Q: What does DFT-r2SCAN give for Co4PtGa5 (space group P4/m, tetragonal)?
A: The D_calc is 10.47 g/cm^3, the ΔE vs. competing phases is 50 meV atom⁻¹, the E_coh per atom is 4.13 eV/atom and the electronic density of states at the Fermi level N(E_F) is 0.23 per eV per atom.

Task: estimate the DFT-r2SCAN result for LaGa6 (space group P4/mmm, tetragonal).
Answer: D_calc 6.51 g/cm^3, ΔE vs. competing phases 14 meV atom⁻¹, E_coh per atom 3.40 eV/atom and electronic density of states at the Fermi level N(E_F) 0.18 per eV per atom

Task: estimate the r2SCAN+U result for AlCrF6 (space group R-3, rhombohedral).
Answer: D_calc 3.58 g/cm^3 and ΔE vs. competing phases 6 meV atom⁻¹

Q: What does r2SCAN+rVV10 give for NaAlTe2 (space group I4/mcm)?
A: The D_calc is 4.42 g/cm^3, the ΔE vs. competing phases is -5 meV atom⁻¹ and the E_coh per atom is 3.28 eV/atom.

Task: estimate the DFT-r2SCAN result for TiRuBeSn (space group F-43m, cubic).
Answer: D_calc 7.83 g/cm^3, ΔE vs. competing phases 288 meV atom⁻¹ and E_coh per atom 4.75 eV/atom

Q: What does r2SCAN+U give for Y4Cr2NbSbO14 (space group C2/m, monoclinic)?
A: The D_calc is 5.63 g/cm^3 and the ΔE vs. competing phases is 126 meV atom⁻¹.

Task: estimate the r2SCAN+rVV10 result for SrZn2Sb2 (space group P4/nmm, tetragonal).
Answer: D_calc 6.12 g/cm^3, ΔE vs. competing phases 133 meV atom⁻¹, E_coh per atom 2.64 eV/atom and electronic density of states at the Fermi level N(E_F) 0.27 per eV per atom

Q: What does optB86b-vdW give for ScRuNOF6 (space group Imm2, orthorhombic)?
A: The D_calc is 3.08 g/cm^3 and the ΔE vs. competing phases is 39 meV atom⁻¹.